According to DFT-PBE, ordered Cd$_{0.75}$Mg$_{0.25}$S$_{0.5}$Se$_{0.5}$ (Cmm2, #35) has a hole conductivity effective mass (directional harmonic mean) of 0.325 m_0.
At the DFT-PBEsol level, CaCdAsI (Pmm2, #25) (on the lattice of CaMgAsI) (remark: doubtful) shows a hole conductivity effective mass (directional harmonic mean) of 1.695 m_0.
According to PBE+D3(BJ), ordered W$_{0.5}$Mo$_{0.5}$SSe (P3m1, #156) has a hole conductivity effective mass (directional harmonic mean) of 0.758 m_0.
According to DFT-r2SCAN, AlBN2 (R3m) (+1% biaxial strain in the (0001) plane) (remark: doubtful) has a hole conductivity effective mass (directional harmonic mean) of 0.642 m_0.
At the DFT-PBEsol level, LaAgTi$_2$O$_6$ (P4/mmm, #123) (+2.4% biaxial strain in the (001) plane) (remark: doubtful) shows a hole conductivity effective mass (directional harmonic mean) of 1.577 m_0.
According to DFT-r2SCAN, ordered GeHf$_{0.5}$Ti$_{0.5}$O$_3$ (Fm$\bar{3}$m, #225) (on the lattice of Sn2HfTiO6) (remark: doubtful) has a hole conductivity effective mass (directional harmonic mean) of 1.567 m_0.
According to GLLB-SC, ordered Sn$_{0.75}$Si$_{0.25}$O$_2$ (Cmmm, #65) (+2% uniaxial strain along [001]) has a hole conductivity effective mass (directional harmonic mean) of 1.995 m_0.
At the WC level, NaCl-type strontium monotelluride (-1.5% biaxial strain in the (001) plane) shows a hole conductivity effective mass (directional harmonic mean) of 0.323 m_0.
According to GLLB-SC, Zn$_2$InGaO$_5$ (P6$_3$/mmc, #194) (+3% biaxial strain in the (0001) plane) has a hole conductivity effective mass (directional harmonic mean) of 2.643 m_0.
At the optB88-vdW level, InGaAlP$_3$ (Imm2, #44) shows a hole conductivity effective mass (directional harmonic mean) of 0.229 m_0.
According to DFT (LDA), CdMnSe$_2$ (Cm, #8) (+1.6% biaxial strain in the (010) plane, other dimensions held) (remark: doubtful) has a hole conductivity effective mass (directional harmonic mean) of 1.000 m_0.
At the r2SCAN+D3(BJ)-ATM level, Ba3ZrTi2O9 (Amm2) (-1% biaxial strain in the (001) plane) (remark: doubtful: the result may have an error that comes from the set-up or the analysis) shows a hole conductivity effective mass (directional harmonic mean) of 1.362 m_0.
At the DFT-PBEsol level, ordered Ga$_{1.5}$Al$_{0.5}$O$_3$ (Cm, #8) (+0.75% uniaxial strain along [001]) shows a hole conductivity effective mass (directional harmonic mean) of 3.594 m_0.
At the DFT-PBE level, GaAl$_2$BP$_4$ (Pm, #6) shows a hole conductivity effective mass (directional harmonic mean) of 0.373 m_0.
At the PBE+D3(BJ) level, Sn4S5Se3 (P3m1) (remark: doubtful: the gap is so narrow that the bands may be inverted) shows a hole conductivity effective mass (directional harmonic mean) of 0.594 m_0.
At the DFT-PBE level, ordered Ca$_2$AlTa$_{0.5}$Nb$_{0.5}$O$_6$ (I4/mmm, #139) (remark: doubtful) shows a hole conductivity effective mass (directional harmonic mean) of 1.335 m_0.